First-principles data

Compound & System & Theory & Remark & ¹¹⁵In C_Q [MHz] \\
\hline
a-InGaZnO4 model prepared by cooling at 3 K/ps & In atom (bonded to 6 O and 1 H; to 7 O without the defect; 2.03 Å from the defect) at an O vacancy holding two H (charge 0; as two H on metals; the missing O was bonded to 3 In and 1 Zn; nearest metals Zn at 1.9 Å, In at 2.2 Å, In at 2.2 Å, In at 2.3 Å and Ga at 3.1 Å) & HSE06 on r2SCAN geometries & such values missed their lab check, which had only other elements; a learned potential made the glass & 70 \\